Crystal & Symmetry & Case & Functional & Remark & Result \\
\hline
Ca$_2$LaInSe$_4$ & P2/m & - & GGA-PBEsol & - & energy of formation -1.62 eV per atom \\
NbW3Pt2Al6 & R3m & - & r²SCAN & - & energy of formation -0.46 eV per atom \\
ZrPtGe & P63mc & Sn substituting for Ge, 1 in 12 & r2SCAN+SOC & doubtful: it includes the strain energy of another functional's geometry & substitution energy 0.44 eV \\
Ba$_4$Sr$_8$Mg$_3$In & I4mm & - & PET-OMat-S (machine-learned potential) & - & energy of formation -0.07 eV per atom \\
In$_3$Ga$_5$P$_2$As$_6$ & P1 & - & HSE & - & calculated widest gap near the Fermi level 0.862 eV; calculated gap between filled and empty levels 0.862 eV \\
NiAu4Cu5 & P4/mmm & - & GGA-PBEsol & - & density of states within about 0.2 eV of the Fermi level 0.359 states/eV per atom \\
HfSe & I4$_1$md & (100) slab, d$_{slab}$ = 5.3 Å & r²SCAN & - & work function 4.18 eV \\
La6AlBi & #123 & point defect Sn(Al), 1 out of 4 & r²SCAN & - & density of states within about 0.4 eV of the Fermi level 1.180 states/eV per atom \\